compound	space group	case	theory	remark	result
CoCrTi2	Fm-3m	Nb atom occupying a Ti lattice site (Nb_Ti), on 1 of 16 sublattice sites	OFR2	-	DOS near EF (about ±0.4 eV) 0.947 states/eV per atom; spin polarization around the Fermi energy -44.30 %; total spin moment ms of the cell 5.033 μB; largest single-site spin moment (m_max) 1.426 μB
Cu2Au4Ag4Mn	Cm	-	HISS	doubtful: it includes the strain energy of another functional's geometry	excess enthalpy over a mechanical mixture of C2/m MnAu8Cu2 and C2/m MnAg8Cu2 -35.64 meV per atom
Mo4Ni3CrB4	Aem2	-	DFT (r2SCAN)	-	calculated electronic band gap 0.0 eV
InSnAuSe3	Cmcm	-	DFT (r2SCAN)	-	cell volume per atom 26 A^3/atom
(101)-oriented CoNb2 surface	I4/mcm	3.8-Å-thick slab	r²SCAN+rVV10	-	surface energy per unit area 2.9 J/m^2
C11b molybdenum digermanide	-	Fe atom occupying a Ge lattice site (Fe_Ge), on 1 of 18 sublattice sites	hybrid DFT (HSE06)	-	DOS near EF (about ±0.4 eV) 0.201 states/eV per atom; spin polarization around the Fermi energy 9.48 %; total spin moment ms of the cell 4.889 μB; largest single-site spin moment (m_max) 3.630 μB
KLaSiSe4	P21	-	hybrid DFT (HSE06)	-	calculated width of the largest electronic gap close to EF 3.142 eV; calculated energy gap between occupied and unoccupied states 3.142 eV
WCaSr2N4	Pmn21	neutral N vacancy (V_N) (site 1 of 3), cell size N_atoms = 32	hybrid DFT (HSE06)	-	mean radial displacement of the defect's first coordination shell (positive outward) 0.269 Å; maximum host-atom displacement 0.274 Å
Ga2AgLa8	C2/m	-	DFT (PBEsol)	-	bulk modulus B0 39 GPa
SrRuPF	P4/nmm	-	vdW-DF3-opt1	-	DOS near EF (about ±0.2 eV) 0.291 states/eV per atom
Y3GeTe2	C2/m	Cl substituting for Te (site 1 of 3), 1 in 12	DFT (PBEsol)	-	energy of substitution 0.0 eV
Co12NbTaTi2	P4/mmm	neutral Co vacancy (V_Co) (next to 8 Co, 2 Ta and 2 Ti), 32-site supercell, all Δμ = 0 relative to the elemental phases	DFT (PBEsol)	doubtful: the cells may be in different spin or electronic states, so their differences needn't come from the stated change	defect formation enthalpy ΔHf 2.3 eV